Computed values

compound, symmetry, functional, result
Cr2GeC MAX phase, -, r²SCAN, states at the Fermi level per eV per atom of its element (Cr 3d) 1.10; states at the Fermi level per eV per atom of its element (Ge 4s) 0.039; states at the Fermi level per eV per atom of its element (Ge 4p) 0.43; states at the Fermi level per eV per atom of its element (C 2p) 0.10
Y2Zn3Al, Fmmm, r²SCAN, states at the Fermi level per eV per atom of its element (Y 4d) 1.09; states at the Fermi level per eV per atom of its element (Zn 3d) 0.016; states at the Fermi level per eV per atom of its element (Al 3p) 0.32
ThHg2, P63/mmc, r²SCAN, states at the Fermi level per eV per atom of its element (Th 6d) 0.47; states at the Fermi level per eV per atom of its element (Th 5f) 0.11; states at the Fermi level per eV per atom of its element (Hg 5d) 0.013
La8Ti, I4/mmm, r²SCAN, states at the Fermi level per eV per atom of its element (La 5d) 1.03; states at the Fermi level per eV per atom of its element (La 4f) 0.12; states at the Fermi level per eV per atom of its element (Ti 3d) 1.01
Y3Ga, Immm, r²SCAN, states at the Fermi level per eV per atom of its element (Y 4d) 0.89; states at the Fermi level per eV per atom of its element (Ga 4s) 0.005; states at the Fermi level per eV per atom of its element (Ga 4p) 0.35
Rh2SnBi, Pmc21, r²SCAN, states at the Fermi level per eV per atom of its element (Rh 4d) 0.22; states at the Fermi level per eV per atom of its element (Sn 5s) 0.025; states at the Fermi level per eV per atom of its element (Sn 5p) 0.14; states at the Fermi level per eV per atom of its element (Bi 6s) 0.026; states at the Fermi level per eV per atom of its element (Bi 6p) 0.16
ScAg3, Pmmn, r²SCAN, states at the Fermi level per eV per atom of its element (Sc 3d) 0.97; states at the Fermi level per eV per atom of its element (Ag 4d) 0.041
Ca5PdAu4, P4/mmm, r²SCAN, states at the Fermi level per eV per atom of its element (Ca 3d) 0.55; states at the Fermi level per eV per atom of its element (Pd 4d) 0.087; states at the Fermi level per eV per atom of its element (Au 5d) 0.043
Sc4Al3, P6/mmm, r²SCAN, states at the Fermi level per eV per atom of its element (Sc 3d) 1.36; states at the Fermi level per eV per atom of its element (Al 3p) 0.40
MgRh2Sn2, P4/mbm, r²SCAN, states at the Fermi level per eV per atom of its element (Rh 4d) 0.27; states at the Fermi level per eV per atom of its element (Sn 5s) 0.033; states at the Fermi level per eV per atom of its element (Sn 5p) 0.21
YIrIn2, Cmcm, r²SCAN, states at the Fermi level per eV per atom of its element (Y 4d) 0.69; states at the Fermi level per eV per atom of its element (Ir 5d) 0.41; states at the Fermi level per eV per atom of its element (In 5s) 0.043; states at the Fermi level per eV per atom of its element (In 5p) 0.44
Pd6Ag3Ga, P21/m, r²SCAN, states at the Fermi level per eV per atom of its element (Pd 4d) 0.48; states at the Fermi level per eV per atom of its element (Ag 4d) 0.076; states at the Fermi level per eV per atom of its element (Ga 4s) 0.11; states at the Fermi level per eV per atom of its element (Ga 4p) 0.23